| Compound | Symmetry | System | Functional | Result |
|---|---|---|---|---|
| NiAs-type IrSn | P6₃/mmc | - | DFT (PBEsol) | density of states within about 0.2 eV of the Fermi level 0.390 states/eV per atom; mean Fermi velocity 7.810 10⁵ m/s |
| RbMgAgTe₂ | I4̄m2 | uniaxial strain ε = -1% along [001] | DFT (PBEsol) | theoretical smallest direct gap 1.515 eV |
| CsKS2 | Imm2 | - | DFT (PBEsol) | electron effective mass 0.73 m_e |
| InAl5As3P3 | P3m1 | -3% biaxial strain in the (0001) plane, other dimensions held | DFT (PBEsol) | lowest optical phonon at the zone centre (negative if imaginary) 32.25 cm⁻¹ |
| SnTaF₆ | Fm3̄m | - | r2SCAN+rVV10 | theoretical band gap 0.00 eV |
| KCaBr₃ (potassium calcium bromide) | Cmcm | ε_biax = -2.25% in the (001) plane, all other strains zero | DD-r2SCANH | theoretical smallest direct gap 7.491 eV |
| HfSeH₂ | R3m | - | DFT-LDA | elastic constant C33 284.5 GPa; elastic constant C44 60.92 GPa; Poisson's ratio (Hill average) 0.231; longitudinal speed of sound in a polycrystal 4.956 km/s; transverse speed of sound in a polycrystal 2.930 km/s; elastic Debye temperature 430.4 K |
| TaTi3Ge2 | I4mm | - | HSE06 hybrid DFT | theoretical band gap 0.00 eV |